Simulation summary

According to r²SCAN on r²SCAN+rVV10 geometries, an F atom (bonded to 2 Ga of the surface) of reacted SiF4 (split into F3Si (on Ga and O) and F (on Ga)) on clean β-Ga2O3(010) surface (at a coverage of 0.73/nm²) (remark: the surface is metastable, as it has a lower form; other products may be lower) has a ground-state q_Bader(F) of -0.73 e, a Bader charge of F with the core hole (hole charge included) of 0.00 e and an extra electrons in the adsorbate's Bader volumes with the core hole relative to the ground state (overestimate of charge transfer) of 0.25.

According to ωB97M-V/C-PCM//B3LYP-D4, the Si–Si bond of the Si cluster SiH2F–SiH3 oxidized by aqueous CH3C(O)OOH in the presence of HF (1 mol dm⁻³ preassociated etchant, 3 further water molecules treated explicitly, oxidation in more than one elementary step) (remark: this method missed its lab check; in ωB97M-V/SMD it lies below a neighboring minimum, so is no barrier from that side) has a ΔG‡(TS1) vs. separated reactants (Si–O formation + H transfer, 25 °C) of 40.5 kJ/mol.

According to rev-vdW-DF2, the band of the skeletal bend at CH bonded to two C and Ru (mixed with the bend of CH bonded to two C and Ru; skeletal bend at Ru bonded to two C and 9 Ru; the 2nd highest in wavenumber of 3 such; one mode per cell) at the reacting site after the step RuCp2 → Ru(C5H5)* + C5H5* on pristine Ru(0001) slab (slab model with a cell area of 1.0 nm²) (remark: not checked against measurements; the product may have lower forms) has an integrated IR absorption intensity per cell, polarised along the surface normal of 0.0 km/mol.

At the PBEsol at r²SCAN's lattice level, Si on La's site next to interstitial O in hexagonal La2O3 in P-3m1 (charge -1, at a 4-fold site of O, C1 but nearly Cs symmetry, local vibrational mode: the 2nd highest of 5) (remark: its lab check passed, but had no case like this; the structure may be metastable in r2SCAN) shows a harm. freq. of 772 cm-1.

According to DFT-r2SCAN, an O atom (bonded to 4 In; 3.42 Å from the defect) at an O vacancy with one H 3.8 Å away (charge -1; as H on metal; the missing O was bonded to 3 In; the metals nearest to the vacant site are In at 1.8 Å, In at 1.9 Å, In at 2.2 Å, In at 3.5 Å and In at 3.5 Å) in amorphous-phase In2O3 (remark: such values missed their lab check; a learned potential made the glass; it may ionize in a larger cell; metals trap two of the electrons, and in HSE06 such forms are almost never as stable as charge +1) has a ¹⁷O quadrupole coupling C_Q (eQV_zz/h) of 1.52 MHz and an EFG tensor asymmetry of 0.56.

According to G0W0@ωB97X-D3(BJ)//ωB97X-D3(BJ), gaseous Ga(MeCp) (name: (methylcyclopentadienyl)gallium) (remark: not checked against measurements) has a binding energy of the occupied level numbered 8 from the HOMO, degenerate sets counted once of 14.6 eV, a binding energy of the occupied level numbered 9 from the HOMO, degenerate sets counted once of 14.8 eV, a binding energy of the occupied level numbered 10 from the HOMO, degenerate sets counted once of 16.7 eV, a binding energy of the occupied level numbered 11 from the HOMO, degenerate sets counted once of 17.6 eV, a binding energy of the occupied level numbered 12 from the HOMO, degenerate sets counted once of 18.0 eV and a binding energy of the occupied level numbered 13 from the HOMO, degenerate sets counted once of 21.3 eV.

At the r²SCAN+rVV10 on rev-vdW-DF2 geometries level, an ordered monolayer of the phosphonic acid C12H24F3O3P (R-PO(OH)2 → RPO3H* + ½ H2, R = 12,12,12-trifluorododecyl) on bare Ni(111) (3.85 molecules per nm², 1 per cell) (remark: this kind of calculation missed its lab check; such changes were mostly too negative) shows a WF shift vs. uncoated substrate of 0.35 eV.

At the r²SCAN+rVV10//rev-vdW-DF2 level, the elementary step RhCl(PF3)2* + * → RhCl(PF3)* + PF3* on Rh(211) (remark: the same calculation in rev-vdW-DF2 missed its lab check; a bond is so stretched that an adsorbate may be little more than its pieces; it probably has a faster way to split; no saddle, as the path falls straight to the products; the slab's lower magnetic state isn't used) shows a maximum energy along the proposed reaction path, relative to the adsorbed reactant of 0.14 eV.

At the DFT-r2SCAN level, O trapped at a vacancy of Al in Ti2AlN in P63/mmc (O next to 3 Ti, including the vacancy's formation, O taken from H2O with release of H2, removed Al referred to the pure element) (remark: not checked against measurements) shows a solution energy E_sol excluding zero-point energy of 1.31 eV and a ZPE-corrected solution energy of 1.08 eV.

At the PBEsol on HSE06 geometries level, W on Hf's site next to interstitial H in HfZrO4 in Pc (polar orthorhombic phase, Hf and Zr in alternate (001) planes, charge -1, spin 1, about C1 symmetry, nucleus: W with 1 H at 1.70 Å and 6 O at 2.05 to 2.20 Å, part of the defect and with the most spin) (remark: transition-metal guests' couplings missed their lab check; much of the isotropic part may be the PAW potential's error; the PAW potential made test molecules' isotropic parts too large; the orbital term is left out, and may be large; the isotropic part lacks core polarization) shows an isotropic hyperfine parameter a for ¹⁸³W of -89.6 MHz.

According to PBEsol ΔSCF on r²SCAN+rVV10 geometries, a C atom (in C5HF6O2, which has no bond to the surface; bonded to 3 F and C; one of 2 alike) of reacted hexafluoroacetylacetone (enol) (split into C5HF6O2 (with no bond to the surface) and H (on N)) on AlN(0001) with 75% NH2 and 25% NH3 on the top-layer Al sites (at a coverage of 1.00/nm²) (remark: not checked against measurements; the slab has an unscreened polarization field; other products may be lower) has a C 1s core-level shift relative to C bonded to 3 F and C in gas-phase Hhfac, averaged over 2 such atoms of -3.04 eV.

According to HSE06 ΔSCF on r²SCAN+rVV10 geometries, an Al atom (in C4H10AlO4; bonded to 2 O, and to 3 O of the surface) of the adsorbed product of the step O-AlMe(OiPr)* + O3 → O-Al(OiPr)(OOOMe)* (earlier: AlMe2(OiPr) monomer binds at O-H and loses Me as CH4) on hydroxylated α-Al2O3(0001) slab carrying 15.3 bridging OH groups per square nanometer of surface (at a coverage of 0.73/nm²) (remark: not checked against measurements; the product may have lower forms) has an Al 2p3/2 core-level shift relative to Al bonded to O and 2 C in gas-phase AlMe2(OiPr) of -1.63 eV.

At the LAK ΔSCF on r²SCAN geometries level, an O atom (of a hydroxyl; neighbours In at 2.09 Å (which has 6 O), Zn at 2.12 Å (4 O), In at 2.34 Å (5 O); H at 0.975 Å; 0.98 Å from the defect) at interstitial H (charge -1; as a hydroxyl; nearest metals Zn at 2.4 Å, In at 2.4 Å, Zn at 2.4 Å, In at 2.5 Å and Zn at 2.9 Å) in amorphous indium gallium zinc oxide with an atomic ratio of In:Ga:Zn = 5:1:6 (remark: a learned potential made the glass; the structure isn't a minimum in HSE06; it may ionize in a larger cell; metals trap two of the electrons, and in HSE06 such forms are almost never as stable as charge +1; without the cell's charged background, about 0.2 eV higher per unit of positive charge) shows a ΔBE(O 1s) relative to the O mean in the defect-free film of 1.50 eV.

According to r²SCAN+rVV10, a Cl atom (bonded to Mo) of intact adsorbed MoO2Cl2 on pristine copper (100) substrate (at a coverage of 0.99/nm²) (remark: at best metastable, as a reacted form is lower) has a d(Cl–Mo) of 2.27 angstrom and a height above the topmost non-hydrogen atom of the adsorbate-free surface of 4.2 angstrom.

According to DFT-r2SCAN, AsIn in F-43m, no. 216 ((111)[11-2] shear with a fixed superimposed hydrostatic pressure of 8 GPa, other stresses relaxed to their hydrostatic values, stress and strain in excess of the hydrostatic preload) has an In-As bond length (most elongated bond of this type) under a shear strain of 17.5% of 2.568 angstrom, an In-As bond length (most elongated bond of this type) under a shear strain of 21% of 2.572 angstrom, an In-As bond length (most elongated bond of this type) under a shear strain of 24.5% of 2.577 angstrom, an In-As bond length (most elongated bond of this type) under a shear strain of 26.2% of 2.579 angstrom, an In-As bond length (most elongated bond of this type) under a shear strain of 28% of 2.582 angstrom and an In-As bond length (most elongated bond of this type) under a shear strain of 31.5% of 2.588 angstrom.

At the DFT-r2SCAN level, Fe on Ga's site next to interstitial Be in wurtzite GaN in P63mc (in its lowest form at each charge) (remark: not checked against measurements) shows a lowest principal elastic dipole moment at charge +1 and EF = Ev (positive sign: defect expands the lattice) of 7.4 eV, a middle principal elastic dipole moment at charge +1, Fermi level at VBM (sign convention: positive expands the crystal) of 7.4 eV and a largest elastic dipole eigenvalue at charge +1, Fermi energy at the valence-band maximum (positive if the lattice expands) of 11.5 eV.

At the r²SCAN ΔSCF on HSE06 geometries level, a Ga atom (bonded to 1 O at 1.89 Å and 3 N at 1.93 to 1.95 Å; bonded to the added O; 0.9 Å into the GaN from the interface at the Ga face (0001) of GaN) at a Ga dangling bond (backed by three N) with added OH (charge 0; 0.2 Å into the amorphous Al2SiO5 from the interface at the Ga face (0001) of GaN) in a stack of Al2SiO5-covered GaN(0001) (remark: atoms' shifts narrowly missed their lab check; one small model of the interface) shows a XPS binding-energy shift of Ga 2p from the same atom's defect-free value of 0.65 eV.

At the r²SCAN+rVV10//rev-vdW-DF2 level, SiH2I on NiSi2(111) with Si termination and an Ni precoverage of 15.6 per nm² (periodic surface cell of 1.15 square nanometres) (remark: the same calculation in rev-vdW-DF2 missed its lab check on clean surfaces) shows a formation energy E_f with respect to gaseous SiH4, HI and H2 of -3.41 eV and a change in adsorbate binding energy from the clean surface (positive = weakened, negative = strengthened) of -1.72 eV.

At the LDA on r²SCAN+rVV10 geometries level, the W/o-ZrO2/W stack in short circuit ((001)-oriented Pca2_1 film, (110)-oriented metal) (film thickness 8 cation planes, BCC W electrodes strained to the film, sharp interfaces, single domain, cubic fluorite reference for P) (remark: the same calculation in r2SCAN+rVV10 missed its lab check; includes any change in the interface's bonding) shows a ΔΦB for electrons (P away from electrode − P toward electrode) of -0.32 eV.

According to RPBE on r²SCAN geometries, substitutional palladium on an molybdenum site in a-Mo2C (site average) (remark: not checked against measurements; a learned potential made the glass; some hops end in hardly any well; sites were chosen for an easy hop of the host's atom) has an Em into a neighbouring V_Mo of 0.42 eV and an Ea(vacancy hop) − Ea(Mo self-hop), from barrier difference minus vacancy binding of -0.91 eV.

At the ωB97M-V with measured sublimation enthalpies level, the reaction Mo(N(CH3)2)4(g) + 4 NH3(g) → Mo(s) + 8 HCN(g) + 14 H2(g) (remark: this method missed its lab check) shows an enthalpy change of the reaction at 298 K of 12.46 eV.

At the PBEsol on r²SCAN geometries level, the recoil ejection of Si from the surface of Si(100)-(2×1), with one Cl on each dimer atom (kick along the outward normal to the Si atom, which has 4 Si-Si bonds to the surface and lies 3.15 Å below the highest atom, 1.18 nm² cell at 0 K) (remark: the same calculation in r2SCAN missed its lab check on differences between elements' cohesive energies) shows an E_removal (neutral Si to infinite separation, unrelaxed) of 8.99 eV.

According to r²SCAN+rVV10, the band of the symmetric N-C stretch of CH3 bonded to N (one mode per cell) at the reacting site after the step SiMe3(NMe2) → SiMe3* + NMe2* on pristine Ge(100) in the p(2×2) asymmetric-dimer structure (slab model with a cell area of 1.3 nm²) (remark: not checked against measurements; the product may have lower forms) has an integrated IR absorption intensity per cell, polarised along the surface normal of 15 km/mol.

At the HSE06 on r²SCAN geometries level, an H atom (neighbours In at 1.81 Å (which has 5 O), In at 2.23 Å (5 O); nearest O at 2.49 and 2.60 Å) at an O vacancy with one H 2.1 Å away (charge -1; as H on metal; the missing O was bonded to 1 In and 2 Ga; the metals nearest to the vacant site are Ga at 1.6 Å, Ga at 1.6 Å, In at 2.3 Å, Ga at 3.5 Å and Ga at 3.8 Å) in amorphous indium gallium zinc oxide with an atomic ratio of In:Ga:Zn = 2:3:1 (remark: such values missed their lab check, which had only other elements; a learned potential made the glass; metals trap two of the electrons, and in HSE06 such forms are almost never as stable as charge +1) shows a NQCC C_Q for ²H of 0.042 MHz and an EFG tensor asymmetry of 0.44.